crystal & space group & theory & result & measured \\
\hline
AgCo$_2$InTe$_6$ & P2$_1$, #4 & r2SCAN+rVV10 & calculated density 6.91 g cm⁻³; energy relative to competing phases 82 meV/atom; cohesive energy 3.25 eV atom⁻¹; N(E$_F$) 0.19 per eV per atom & - \\
CaLa$_3$Mg$_5$ & Immm, #71 & DFT-r2SCAN & calculated density 3.49 g cm⁻³; energy relative to competing phases 31 meV/atom; cohesive energy 2.59 eV atom⁻¹; N(E$_F$) 0.82 per eV per atom & - \\
TiTaO$_3$ & P1, #1 & r2SCAN+U & calculated density 7.83 g cm⁻³; energy relative to competing phases 61 meV/atom; N(E$_F$) 0.14 per eV per atom & - \\
Co$_2$NiCu$_3$As$_3$ & C2/m, #12 & r2SCAN+rVV10 & calculated density 8.58 g cm⁻³; energy relative to competing phases 45 meV/atom; cohesive energy 4.19 eV atom⁻¹; N(E$_F$) 0.40 per eV per atom & - \\
La$_2$TiAu$_4$O$_2$ & I4/mmm, #139 & DFT-r2SCAN & calculated density 11.75 g cm⁻³; energy relative to competing phases 72 meV/atom; cohesive energy 5.26 eV atom⁻¹; N(E$_F$) 0.44 per eV per atom & - \\
CoAlB & P-62m & DFT-r2SCAN & calculated density 5.67 g cm⁻³; energy relative to competing phases 79 meV/atom; cohesive energy 5.12 eV atom⁻¹; N(E$_F$) 0.35 per eV per atom & - \\
kesterite-type CZSiS & - & DFT-r2SCAN & calculated density 4.04 g cm⁻³; energy relative to competing phases -18 meV/atom; cohesive energy 3.90 eV atom⁻¹ & Cu2ZnSiS4 (β, orthorhombic): density = 3.981 g/cm³ (180 K, X-ray density) \\
TaMnSi$_2$ & Cmcm, #63 & DFT-r2SCAN & calculated density 8.50 g cm⁻³; energy relative to competing phases 274 meV/atom; cohesive energy 5.33 eV atom⁻¹; N(E$_F$) 0.40 per eV per atom & - \\
Sb2F5 & C2 & r2SCAN+rVV10 & calculated density 4.95 g cm⁻³ & - \\
LiZn$_2$ScS$_4$ & P3m1, #156 & DFT-r2SCAN & calculated density 3.28 g cm⁻³; energy relative to competing phases 36 meV/atom; cohesive energy 4.01 eV atom⁻¹ & - \\
MnN$_2$ & Pa$\bar{3}$, #205 & DFT-r2SCAN & calculated density 5.35 g cm⁻³; energy relative to competing phases 208 meV/atom; cohesive energy 4.46 eV atom⁻¹; N(E$_F$) 0.03 per eV per atom & - \\
Y$_2$CuFeO$_5$ & Pnma, #62 & r2SCAN+U & calculated density 5.06 g cm⁻³; energy relative to competing phases 27 meV/atom & - \\
Y$_2$Mg$_2$O$_5$ & P$\bar{3}$m1, #164 & DFT-r2SCAN & calculated density 4.51 g cm⁻³; energy relative to competing phases 73 meV/atom; cohesive energy 6.27 eV atom⁻¹ & - \\
Ti4Ru3Cu3 & P21/m & DFT-r2SCAN & calculated density 8.29 g cm⁻³; energy relative to competing phases 23 meV/atom; cohesive energy 5.45 eV atom⁻¹; N(E$_F$) 0.40 per eV per atom & - \\
Ca$_{2}$O$_{6}$ReTi & P$\bar{1}$, No. 2 & DFT-r2SCAN & calculated density 6.13 g cm⁻³; energy relative to competing phases 73 meV/atom; cohesive energy 6.17 eV atom⁻¹ & - \\
Cu$_4$CrSe$_5$ & R3m, #160 & r2SCAN+rVV10 & calculated density 6.10 g cm⁻³; energy relative to competing phases 35 meV/atom; cohesive energy 3.71 eV atom⁻¹; N(E$_F$) 0.54 per eV per atom & - \\